Computed values

With DFT-r2SCAN, we obtain for Ta2VCo9 (P4/mmm) an ω<sub>p</sub> of 3.55 eV, a Fermi velocity v<sub>F</sub> (rms) of 3.18 ×10⁵ m/s, a ρ<sub>0λ</sub> product of 14.4 ×10⁻¹⁶ Ω m², a smallest principal plasma frequency of 2.86 eV, a maximum plasma energy ħω_p of 3.85 eV and a resistivity–mean free path product along the best axis of 11.6 ×10⁻¹⁶ Ω m². With r2SCAN+rVV10, we obtain for Sr2PtGa (R3m) an ε<sub>2</sub>^inter(3 eV) of 2.9 and an ε<sub>2</sub>^inter(5 eV) of 3.0. Calculations on C34H32N2S2 (P-1) with r2SCAN+rVV10 yield an E above hull of 207 meV atom⁻¹, an E<sub>coh</sub> of 5.00 eV atom⁻¹ and a ρ of 1.34 g/cm3. With DFT-r2SCAN, we obtain for Nb<sub>2</sub>Sc<sub>4</sub>Si<sub>3</sub>C<sub>3</sub> (No. 15) a Sc 3d electron count per atom (filled states) of 1.8, a centroid of the occupied Sc 3d PDOS (E<sub>F</sub> = 0) of -2.40 eV, a Nb 4d electron count per atom (filled states) of 4.1, a Si 3p electron count per atom (filled states) of 3.0, a centroid of the occupied Si 3p PDOS (E<sub>F</sub> = 0) of -2.94 eV and a C 2p electron count per atom (filled states) of 3.3. With DFT-r2SCAN, we obtain for Nb2WAu (Cmmm) an ω<sub>p</sub> of 5.68 eV, a Fermi velocity v<sub>F</sub> (rms) of 5.96 ×10⁵ m/s, a ρ<sub>0λ</sub> product of 9.86 ×10⁻¹⁶ Ω m², a smallest principal plasma frequency of 4.48 eV, a maximum plasma energy ħω_p of 6.35 eV and a resistivity–mean free path product along the best axis of 8.21 ×10⁻¹⁶ Ω m². Calculations on Mn5Ir (Amm2) with DFT-r2SCAN (remark: metallic, and in good metals electrons carry most of the heat) yield a Pugh's ratio B/G of 2.06, a longitudinal sound velocity of 4.48 km s⁻¹, a shear wave velocity of 2.43 km s⁻¹, a Debye-averaged speed of sound of 2.71 km s⁻¹, a T<sub>Debye</sub> of 334 K and a minimum lattice contribution to the thermal conductivity of 0.89 W/m-K. With DFT-r2SCAN, we obtain for Ti<sub>2</sub>Sc<sub>4</sub>Si<sub>3</sub>C<sub>3</sub> (No. 15) a PDOS(E<sub>F</sub>) of scandium 3d orbitals per eV per atom of Sc of 0.75, a PDOS(E<sub>F</sub>) of titanium 3d orbitals per eV per atom of Ti of 0.84, a PDOS(E<sub>F</sub>) of silicon 3p orbitals per eV per atom of Si of 0.32 and a PDOS(E<sub>F</sub>) of carbon 2p orbitals per eV per atom of C of 0.059. Calculations on AlCuSrBa (No. 160) with r2SCAN+rVV10 yield an ε<sub>2</sub>^inter(0.5 eV) of 53, an ε<sub>2</sub>^inter(0.75 eV) of 45, an ε<sub>2</sub>^inter(1 eV) of 40, an ε<sub>2</sub>^inter(1.25 eV) of 26, an ε<sub>2</sub>^inter(1.5 eV) of 18 and an ε<sub>2</sub>^inter(2 eV) of 7.4. With DFT-r2SCAN, we obtain for CaNi6Ga6 (Immm) a mean net atomic charge of Ca from Bader analysis of 1.31 e, a mean net atomic charge of Ni from Bader analysis of -0.36 e and a mean net atomic charge of Ga from Bader analysis of 0.15 e. Calculations on tetragonal Tl2ZnSnTe4 (I-42m) with r2SCAN+rVV10 yield a hydrostatic pressure coefficient of the energy gap of -179 meV/GPa, a theoretical dE_g/d ln V of 4.97 eV, a theoretical V(∂E<sub>g</sub>^dir/∂V) of 3.77 eV and a K of 27.7 GPa. Calculations on EuSi<sub>2</sub> (No. 141) with DFT-r2SCAN yield a total magnetic moment per atom of 0.00 μB per atom. With DFT-r2SCAN, we obtain for Cd<sub>4</sub>Cu<sub>7</sub>As (No. 58) an ω<sub>p</sub> of 4.22 eV, a Fermi velocity v<sub>F</sub> (rms) of 5.81 ×10⁵ m/s, a ρ<sub>0λ</sub> product of 17.6 ×10⁻¹⁶ Ω m², a smallest principal plasma frequency of 4.03 eV, a maximum plasma energy ħω_p of 4.38 eV and a resistivity–mean free path product along the best axis of 16.4 ×10⁻¹⁶ Ω m².